First-principles data

According to DFT-r2SCAN, LaNd₃Ga₄O₁₂ in Pm, #6 has a mean atomic volume of 11.6 A^3/atom.
According to r2SCAN+rVV10, from the optical spectrum, Sc₄Rh in I4/m, #87 has a free-carrier plasma energy of 2.46 eV.
According to DFT-r2SCAN, Li₂FeSiS₄ in Pmn2₁, #31 has a formation enthalpy of -1.05 eV per atom.
According to r2SCAN+rVV10, ZnInGaTe₄ in I4̄, #82 has a mean atomic volume of 31.6 A^3/atom.